Calculated properties

Within PBE+U, Ba₄FeRe₂O₁₂ (space group C2/m) is found to have a formation energy of -2.7 eV per atom.

hexagonal Ni2In (space group P63/mmc) was studied in rSCAN (remark: doubtful: it includes the strain energy of another functional's geometry), where its formation energy equals 0.0 eV per atom.

Sc3HfZn4 (space group P4/mmm) was studied in r²SCAN+SOC, where its formation energy equals -0.4 eV per atom.

Cs₃KAg₂As₂ (space group Pm) was studied in HSE06 hybrid DFT, where its formation energy equals -0.4 eV per atom.

FeRhPdGa (space group F4̄3m) was studied in RPA@PBEsol (remark: doubtful: it includes the strain energy of another functional's geometry), where its formation energy equals -0.5 eV per atom.

Ru6Al5Ge (space group Cmmm) was studied in SCAN (remark: doubtful: it includes the strain energy of another functional's geometry), where its formation energy equals -0.8 eV per atom.

Mo₂Mn₃Al (space group Cmmm) was studied in PET-OMat-S (machine-learned potential), where its formation energy equals -0.1 eV per atom.

Zr₂CoPdSi₂ (space group C2/m) was studied in GGA-PBEsol, where its formation energy equals -0.9 eV per atom.